Ba₄CuAgAu₈Sb₆ [I4̄2m] by PBEsol → mixing enthalpy with respect to P4̄m2 Ba₂AgAu₄Sb₃ and P4̄m2 Ba₂CuAu₄Sb₃ -2.624 meV/atom